DFT results

[r2SCAN meta-GGA] hexagonal NaAlB₄ (space group P6/mmm, no. 191): ΔEf = -0.03 eV per atom
[r2SCAN meta-GGA] rhombohedral Rb₁₀LaIr₉O₃₀ (space group R3̄m, no. 166): mass per unit volume = 6.43 g/cm^3, E_hull (compound itself excluded from the hull) = -6 meV atom⁻¹, E_coh per atom = 4.53 eV per atom
[r2SCANh] monoclinic In₁₆Ga₁₅Si₂P₃₁ (space group Pm, no. 6): ΔEf = -0.42 eV per atom
[r2SCAN+rVV10] rhombohedral ordered Cd₀.₇₅Zn₀.₂₅O (space group R3̄m, no. 166): ΔEf = -1.35 eV per atom
[r2SCAN meta-GGA] CuAg5In2 (space group P4/mmm), (111) surface: vacuum work function = 4.29 eV
[HSE06 hybrid DFT] monoclinic ordered NdGa₀.₅Al₀.₅O₃ (space group P2₁/c, no. 14) (remark: 4f levels left out): computed smallest direct band-gap energy Eg,dir = 6.29 eV
[r2SCAN meta-GGA] ScRhZrRuTe2 (space group R3m), (11-20) surface (remark: on (11−20), C next to Ru and Zr, H to Ru and Sc): energy of dissociatively adsorbed CH₄ with adjacent fragments, using the r²SCAN functional = -0.45 eV
[r2SCAN+rVV10] triclinic BaCHF₂ (space group P1̄, no. 2): V/N = 14.4 Å^3/atom
[r2SCAN meta-GGA] monoclinic CdAl₂SiP₄ (space group Pc, no. 7): elastic shear modulus = 46 GPa, modulus of elasticity in tension = 117 GPa
[r2SCAN meta-GGA] monoclinic Ti₁₂Ta₆B₃₆H (space group Cm, no. 8), ISPIN = 1: V/N = 8.6 Å^3/atom
[r2SCAN meta-GGA] triclinic AlTiO₃ (space group P1̄, no. 2), (110)-oriented surface: surface energy = 1.58 J/m²
[r2SCAN+rVV10] tetragonal KCu₂SiSe₄ (space group I4̄2m, no. 121): elastic shear modulus = 18 GPa, modulus of elasticity in tension = 48 GPa
[r2SCAN meta-GGA] hexagonal K₅AgP₂ (space group P6₃/mmc, no. 194): ΔEf = -0.40 eV per atom
[r2SCAN meta-GGA] cubic La₂BeGeO₆ (space group Fm3̄m, no. 225), (111)-oriented surface: VBM depth below vacuum = 4.75 eV
[r2SCAN meta-GGA] orthorhombic KCaSF (space group Pnma, no. 62): elastic shear modulus = 12 GPa, modulus of elasticity in tension = 33 GPa
[r2SCAN+U] double perovskite NiMnIn₂O₆, (112)-oriented surface, on: anion: H adsorption energy at an anion site = -1.99 eV
[r2SCAN meta-GGA] monoclinic Rb₄Mg₄RhBi₃ (space group C2/m, no. 12), (001)-oriented surface (remark: on (001), C next to Rh, H to Rb and Rh): dissociative adsorption barrier of gas-phase CH₄ (r2SCAN) = 0.70 eV, dissociation barrier of adsorbed CH₄ (r2SCAN) = 0.78 eV, r2SCAN transition-state energy for CH₄ dissociation = 0.70 eV
[r2SCAN meta-GGA] hexagonal NiW₄S₈ (space group P6₃mc, no. 186): ΔEf = -0.78 eV per atom
[r2SCAN+rVV10] orthorhombic CsZnAlTe₃ (space group P222₁, no. 17), (100)-oriented surface: depth of the valence band maximum below the vacuum level in semilocal DFT = 4.49 eV, depth of the conduction band minimum below the vacuum level in semilocal DFT = 2.71 eV
[r2SCAN meta-GGA] MoReSi4 (space group P4/mmm), (110) surface: surface energy = 1.40 J/m²
[HSEsol] triclinic Mg₄Be₇SiTe₁₂ (space group P1, no. 1): ΔEf = -0.53 eV per atom
[HSE06 hybrid DFT] Ag2PbAl2Sn3S8 (space group P21): computed smallest direct band-gap energy Eg,dir = 2.52 eV, computed band gap including spin-orbit coupling = 2.18 eV
[DFT (PBEsol)] orthorhombic Zr₂Al₅Ge (space group Cmmm, no. 65): average energy of a set of vacancies = 1.97 eV
[r2SCAN meta-GGA] orthorhombic YPd₄HgCd (space group Cmmm, no. 65), (010)-oriented surface: vacuum work function = 4.21 eV
[r2SCAN+rVV10] C15 LaOs₂: ΔEf = -0.01 eV per atom
[band alignment in G0W0 (on r2SCAN's bands)] rhombohedral CsYTe₂ (space group R3̄m, no. 166), (101̄4)-oriented surface: G0W0 ionization potential = 5.35 eV, depth of the G0W0 conduction band minimum below the vacuum level at the most stable surface = 2.75 eV
[r2SCAN+rVV10] Ba2H3(OH) (space group P21/m): bulk modulus B = 39 GPa
[r2SCAN+rVV10] Sr2Mn2OF6 (space group Fd-3m): electron effective mass m* = 0.56 m_0
[r2SCAN meta-GGA] tetragonal Mg₄Co₂TiO₈ (space group I4/mmm, no. 139): V/N = 10.0 Å^3/atom
[r2SCAN+rVV10] rhombohedral V₂PTe₂ (space group R3̄m, no. 166): V/N = 21.3 Å^3/atom
[r2SCAN meta-GGA] cubic K₂PaTaO₆ (space group Fm3̄m, no. 225): elastic shear modulus = 87 GPa, modulus of elasticity in tension = 224 GPa
[r2SCAN meta-GGA] cubic MgZr₃N (space group Pm3̄m, no. 221), (100)-oriented surface: surface energy = 1.63 J/m²